Calculated properties

CrB4O6N in P6_3/m
functional: r2SCAN+U
net magnetic moment μ: 0.00 μB per atom

K2HfO3 (potassium hafnium oxide) in Cmcm
functional: r2SCAN0
net magnetic moment μ: 0.00 μB per atom

Sn4P3H in R-3m
functional: r2SCAN+rVV10
net magnetic moment μ: 0.00 μB per atom

magnesiochromite (magnesium chromite)
functional: r2SCAN+U
net magnetic moment μ: 0.00 μB per atom

VOs3B8 in P63/mmc
functional: r²SCAN
net magnetic moment μ: 0.00 μB per atom

K2WO3(TeO3) in P2_1/m
functional: HSE06
net magnetic moment μ: 0.00 μB per atom

GeTc2O6 in P-31m
functional: r²SCAN
net magnetic moment μ: 0.00 μB per atom

Rb-Ag-Au compound Rb2AgAu2 in Immm
functional: r2SCAN+rVV10
net magnetic moment μ: 0.00 μB per atom

CsMo3O9 (cesium molybdenum oxide) in P6/mmm
functional: r2SCAN+rVV10
net magnetic moment μ: 0.00 μB per atom

K2LiVO4 (potassium lithium vanadium oxide) in P2_12_12_1
functional: PBEsol
net magnetic moment μ: 0.00 μB per atom

DyBiO3 (dysprosium bismuth oxide) in R3c
functional: HSE06
remark: 4f moments left out
net magnetic moment μ: 0.00 μB per atom

Na3SrFe2(PO4)3 in R-3c
functional: r2SCAN+U
net magnetic moment μ: 0.00 μB per atom

Al4Si (aluminum silicide) in I4/mmm
functional: vdW-DF-cx
net magnetic moment μ: 0.00 μB per atom

hexagonal YGaO3 in P6_3cm
functional: r²SCAN
net magnetic moment μ: 0.00 μB per atom

Ba2NbO4 in I4/mmm
functional: r²SCAN
net magnetic moment μ: 0.00 μB per atom

copper aluminium disulphide (CuAlS2) in Pna2_1
functional: r²SCAN
net magnetic moment μ: 0.00 μB per atom

TiTaN2 in P4/mmm
functional: r²SCAN
net magnetic moment μ: 0.00 μB per atom

NiAs-type magnesium monosulfide in P6_3/mmc
functional: HSE06
net magnetic moment μ: 0.00 μB per atom

Mn-Fe-Ag compound Mn2FeAg3 in P4/nmm
functional: r²SCAN
net magnetic moment μ: 0.00 μB per atom

V11ReSi4 in I-42m
functional: r²SCAN
net magnetic moment μ: 0.00 μB per atom

BaTi4V6O24 in R-3
functional: r2SCAN+U
net magnetic moment μ: 0.00 μB per atom

Hg3FeS4 in Pmm2
functional: r²SCAN
net magnetic moment μ: 0.00 μB per atom

Pb3As2 in R-3m
functional: vdW-DF3-opt2
net magnetic moment μ: 0.00 μB per atom

MgSi3C2N2 in Pmn2_1
functional: r²SCAN
net magnetic moment μ: 0.00 μB per atom